{"formula": "Y3AuAl3", "sg": "Cmcm", "xc": "r2SCAN", "root-mean-square band velocity at E_F [10⁵ m/s]": 2.79, "plasma frequency along the a axis [eV]": 2.73, "plasma frequency along the b axis [eV]": 2.44, "unscreened plasma frequency along c [eV]": 2.28}